Compound  Symmetry  Case  Functional  Remark  Result
Ag₃Cu₃Pt₂  Fmmm, #69  -  r2SCAN  -  V/N 15 A^3/atom
Nb₅TiN₃  Cm, #8  -  r2SCAN  -  e-ph coupling constant 0.330; mean free path of electrons at 300 K 6.940 nm
Li3SbS3Te  R3m  -  SevenNet-0 (machine-learned potential)  without LO-TO splitting  ω_max(Γ) 369 cm-1
Ru2CoAl3  P-3m1  -  r2SCAN  -  c-axis resistivity–mean free path product 9.022 10⁻¹⁶ Ω m²
Cs₂SeF₂Cl₄  I4/mmm, #139  uniaxially strained by +0.75% along [110]  r2SCAN  -  E_strain 0.066 meV per atom; tension-positive uniaxial stress 0.096 GPa
Cd₂PbSnSeTe₃  Pm, #6  -  MS0  -  V/N 34 A^3/atom
Hg2Zn3Se2Te3  R3m  -  r2SCAN  -  V/N 29 A^3/atom
ordered LiSrP₀.₅As₀.₅  P6̄m2, #187  -  PBEsol  -  hole conductivity effective mass (directional harmonic mean) 0.238 m0; polycrystalline shear modulus in the Voigt-Reuss-Hill approximation 36.89 GPa; Young's modulus E in the Hill approximation 86.97 GPa; elastic constant C11 103.9 GPa; elastic constant C12 20.31 GPa
WMoRuNi  P-1  -  r2SCAN+rVV10  -  mean density of states in a window of roughly ±0.4 eV centred on EF 0.589 states/eV per atom
PdSrP  I4₁md, #109  uniaxially strained by -1.5% along [100]  HSE06  -  V/N 21 A^3/atom
ordered Cs₀.₅Rb₁.₅Te  P4̄m2, #115  -  r2SCAN  -  hole conductivity effective mass (directional harmonic mean) 2.201 m0
Pt₇Hf  Fm3̄m, #225  -  PBEsol  -  V/N 15 A^3/atom
SrCa3Pb6Ga2  R3m  -  MS-PBEl  -  V/N 30 A^3/atom
TlK₂CsCl₄  P2/m, #10  biaxial ε∥ = +2.4%, (001) plane  r2SCAN  without LO-TO splitting  ω_max(Γ) 151 cm-1
BaGeP2  I-42d  -  LDA  doubtful: the gap is so narrow that the bands may be inverted  hole conductivity effective mass (directional harmonic mean) 0.319 m0
In₄PN₂Sb  P4̄m2, #115  -  PBEsol  -  ΘD (elastic) 189.9 K
NbHf₂TiC₄  Pmm2, #25  -  HSE06  -  V/N 11 A^3/atom
In₂PdLi  Fm3̄m, #225  -  PET-OMAD-S (machine-learned potential)  -  B0 78 GPa
In₂AlP₃  P6₃22, #182  -  LDA  -  mean density of states in a window of roughly ±0.4 eV centred on EF 0.332 states/eV per atom; highest Γ-point phonon frequency of the simulation cell 301.6 cm-1
Ga3AlAsSb3  Pmm2  -2.4% biaxial strain in the (100) plane  r2SCAN  -  V/N 26 A^3/atom
Cs₂SI₂Cl₂Br₂  Fmmm, #69  -  PBEsol  -  ΘD (elastic) 140.0 K
CuAuTiHf  P4mm, #99  -  mBEEF  -  V/N 16 A^3/atom
Pb₂AlYMg  P3m1, #156  -  LDA (VWN)  -  mean density of states in a window of roughly ±0.2 eV centred on EF 0.215 states/eV per atom
YScIn2N4  C2/m  -2.4% biaxial strain in the (001) plane  r2SCAN  -  wavenumber of the lowest-lying optical phonon at the Brillouin zone centre (negative if imaginary) 118.0 cm-1; direction-averaged optical dielectric constant 7.921; orientationally averaged refractive index in the long-wavelength limit 2.814